Sr-Hf co-doped wurtzite AlN with 12.5% Sr and 12.5% Hf on the cation sites, unstressed, disorder represented by a single Al₃₆Sr₆Hf₆N₄₈ quasirandom cell by r2SCAN => longitudinal sound speed along c at open circuit 7.71 km/s
Ca-Nb co-doped wurtzite GaN with 8.33% Ca and 4.17% Nb on the cation sites, unstressed, disorder represented by a single Ga₄₂Ca₄Nb₂N₄₈ quasirandom cell by r2SCAN+rVV10 (remark: not checked against measurements) => longitudinal sound speed along c at open circuit 7.47 km/s
wurtzite-structure ZnS with 25% of its cation sites occupied by Ca, unstressed, disorder represented by a single Zn₃₆Ca₁₂S₄₈ quasirandom cell by HSE06 (remark: not checked against measurements) => longitudinal sound speed along c at open circuit 4.89 km/s
wurtzite-structure AlN with 8.33% of its cation sites occupied by Fe, unstressed, disorder represented by a single Al₄₄Fe₄N₄₈ quasirandom cell by PBEsol (remark: the gap is narrow, which makes responses unsure) => longitudinal sound speed along c at open circuit 10.34 km/s
In-Gd co-doped wurtzite AlN with 8.33% In and 8.33% Gd on the cation sites, unstressed, disorder represented by a single Al₄₀In₄Gd₄N₄₈ quasirandom cell by r2SCAN+rVV10 => longitudinal sound speed along c at open circuit 9.01 km/s
wurtzite ZnO with Ce on 4.17% of the cation sites and compensating vacancies on 4.17% of the cation sites, stress-free, one quasi-random Zn44Ce2O48 cell by r2SCAN (remark: not checked against measurements) => longitudinal sound speed along c at open circuit 6.23 km/s
Be-Ge co-doped wurtzite GaN with 16.7% Be and 16.7% Ge on the cation sites, unstressed, disorder represented by a single Ga₃₂Be₈Ge₈N₄₈ quasirandom cell by r2SCAN+rVV10 (remark: not checked against measurements) => longitudinal sound speed along c at open circuit 8.40 km/s
Zn-Ge co-doped wurtzite GaN with 25% Zn and 25% Ge on the cation sites, unstressed, disorder represented by a single Ga₂₄Zn₁₂Ge₁₂N₄₈ quasirandom cell by r2SCAN (remark: not checked against measurements) => longitudinal sound speed along c at open circuit 7.88 km/s